{"compound": "gaseous IrH(CO)3", "system": "name: tricarbonylhydridoiridium", "method": "CCSD(T)//ωB97X-D3(BJ)", "remark": "not checked against measurements", "IE_v [eV]": 8.72, "adiabatic ionisation energy [eV]": 8.59, "EA_v [eV]": 1.10, "EA (adiabatic) [eV]": 1.33, "VDE of the anion [eV]": 1.36}
{"compound": "gaseous RuCl2Br2", "system": "name: dibromodichlororuthenium", "method": "r²SCAN-D4//ωB97X-D3(BJ)", "remark": "not checked against measurements", "IE_v [eV]": 8.85, "adiabatic ionisation energy [eV]": 8.88, "EA_v [eV]": 2.73, "EA (adiabatic) [eV]": 3.86, "VDE of the anion [eV]": 4.23}
{"compound": "gaseous Hf(NCO)3", "system": "name: tris(isocyanato)hafnium", "method": "r²SCAN-D4//ωB97X-D3(BJ)", "remark": "not checked against measurements", "IE_v [eV]": 7.65, "adiabatic ionisation energy [eV]": 7.18, "EA_v [eV]": 1.16, "EA (adiabatic) [eV]": 1.20, "VDE of the anion [eV]": 1.40}
{"compound": "gaseous Ti(SiH3)Cl3", "system": "name: trichloro(silyl)titanium", "method": "PBE0-D3(BJ)//ωB97X-D3(BJ)", "remark": "not checked against measurements", "IE_v [eV]": 9.53, "IP_ad (cation rearranges during geometry optimization) [eV]": 7.75, "EA_v [eV]": 2.11, "EA (adiabatic) [eV]": 2.69, "VDE of the anion [eV]": 3.07}
{"compound": "gaseous Ni(CO)2(NCMe)", "system": "name: (acetonitrile)dicarbonylnickel", "method": "r²SCAN-D4//ωB97X-D3(BJ)", "remark": "not checked against measurements; the double hybrid and the other functionals disagree", "IE_v [eV]": 7.42, "adiabatic ionisation energy [eV]": 7.17}
{"compound": "gaseous Al(OMe)3", "system": "name: trimethoxoaluminium", "method": "r²SCAN-D4//ωB97X-D3(BJ)", "remark": "not checked against measurements", "IE_v [eV]": 9.30, "IP_ad (cation rearranges during geometry optimization) [eV]": 8.88}
{"compound": "gaseous ZrCpMe", "system": "name: (cyclopentadienyl)(methyl)zirconium", "method": "PBE0-D3(BJ)//ωB97X-D3(BJ)", "remark": "not checked against measurements", "IE_v [eV]": 5.92, "adiabatic ionisation energy [eV]": 5.74, "EA_v [eV]": 0.48}
{"compound": "gaseous Pd(OAc)2", "system": "name: bis(acetato)palladium", "method": "r²SCAN-D4//ωB97X-D3(BJ)", "remark": "not checked against measurements", "IE_v [eV]": 9.04, "adiabatic ionisation energy [eV]": 8.97, "EA_v [eV]": 0.66, "EA (adiabatic) [eV]": 1.76, "VDE of the anion [eV]": 2.84}
{"compound": "gaseous CF3COF", "system": "name: trifluoroacetyl fluoride", "method": "ωB97M-V//ωB97X-D3(BJ)", "IE_v [eV]": 12.89, "adiabatic ionisation energy [eV]": 12.19, "EA (adiabatic) [eV]": 0.51}
{"compound": "gaseous XeF4", "system": "name: xenon tetrafluoride", "method": "ωB97M-V//ωB97X-D3(BJ)", "remark": "not checked against measurements", "IE_v [eV]": 13.14, "adiabatic ionisation energy [eV]": 12.47, "EA_v [eV]": 1.60}
{"compound": "gaseous InH", "system": "name: indium monohydride", "method": "PBE0-D3(BJ)//ωB97X-D3(BJ)", "remark": "not checked against measurements", "IE_v [eV]": 7.94, "adiabatic ionisation energy [eV]": 7.92, "EA_v [eV]": 0.35, "EA (adiabatic) [eV]": 0.37, "VDE of the anion [eV]": 0.36}
{"compound": "gaseous PH2(NHMe)", "system": "name: (methylamino)phosphine", "method": "B2GP-PLYP-D3(BJ)//ωB97X-D3(BJ)", "remark": "not checked against measurements", "IE_v [eV]": 9.34, "adiabatic ionisation energy [eV]": 8.11}
{"compound": "gaseous FeF", "system": "name: iron monofluoride", "method": "PBE0-D3(BJ)//ωB97X-D3(BJ)", "remark": "not checked against measurements; a ground state's spin is unsure", "IE_v [eV]": 8.37, "adiabatic ionisation energy [eV]": 8.26, "EA_v [eV]": 1.28, "EA (adiabatic) [eV]": 1.30}
{"compound": "gaseous Al(acac)3", "system": "name: tris(acetylacetonato)aluminium", "method": "ωB97M-V//ωB97X-D3(BJ)", "remark": "not checked against measurements", "IE_v [eV]": 8.14, "adiabatic ionisation energy [eV]": 7.56, "EA (adiabatic) [eV]": 0.01, "VDE of the anion [eV]": 0.41}
{"compound": "gaseous GaBr3(NCMe)", "system": "name: (acetonitrile)tribromogallium", "method": "ωB97M-V//ωB97X-D3(BJ)", "remark": "not checked against measurements", "IE_v [eV]": 9.85, "adiabatic ionisation energy [eV]": 9.14, "adiabatic EA (anion relaxes to weakly associated fragments) [eV]": 1.70, "VDE of the anion (dissociated into weakly bound fragments) [eV]": 3.68}
{"compound": "gaseous VO(OMe)", "system": "name: methoxooxovanadium", "method": "B2GP-PLYP-D3(BJ)//ωB97X-D3(BJ)", "remark": "not checked against measurements; spin-contaminated", "IE_v [eV]": 8.29}